Calculated properties

When the reaction PH3(g) → PH2* + H* (dissociative adsorption) at the two atoms of one dimer (bare Si and bare Si) on otherwise Br-covered Si(001)-2×1 (2.36 nm² cell) is calculated with HSE06-D3(BJ)//r2SCAN+rVV10 (remark: not checked against measurements), the adsorption energy prior to reaction, negative for binding is -1.64 eV and the product energy referenced to the separated reactants is -2.57 eV. We ran rev-vdW-DF2//r2SCAN+rVV10 on the etch step (*O)2Si(OH)2 + HCOOH(g) → (*O)Si(OCHO)(OH)2 + *OH (HCOOH breaking the Si-O back bond; once the site has reacted with 1 H2O) on amorphous SiO2 with 4.1 OH per nm² (at the Si that starts bonded to O at 1.61, O at 1.63, O at 1.63 and O at 1.63 Å, whose 1.63 Å bond breaks, 1.45 nm² cell) (remark: not checked against measurements; one patch of a glass that a learned potential made; one site of one small amorphous model; the surface is metastable, as it has a lower form) and found that its pre-reaction adsorption energy (negative = favorable) is -0.81 eV, its relative energy of the product (separated reactants = 0) is 0.02 eV and its ΔE$_{r}$ for the best of the sites examined (separated reactants to product) is -0.20 eV. We ran RPBE//r2SCAN+rVV10 on the reaction MoCl5 → MoCl4* + Cl* (dissociative adsorption) on bare monoclinic HfO2(-111) (1.31 nm² cell) (remark: not checked against measurements) and found that its adsorption energy prior to reaction, negative for binding is -1.28 eV and its product energy referenced to the separated reactants is -1.24 eV. When the etch step (*Ge)3GeCl + HCl(g) → (*Ge)2GeCl2 + *GeH (HCl breaking the Ge-Ge back bond) on Ge(111) with a full layer of Cl, one on each top Ge atom (A = 1.25 nm² per surface cell) is calculated with r2SCAN+rVV10 (remark: not checked against measurements), the pre-reaction adsorption energy, negative for a bound state is -0.15 eV and the energy of reaction, separated reactants to product is 1.14 eV.